Formula, Theory, Valence band step from CaF2 to WS2 [eV], Conduction band step from CaF2 to WS2 [eV]
P63/mmc WS2(0001) on Fm-3m CaF2(111), r2SCAN+rVV10 with HSE06 band edges, 4.08, -3.91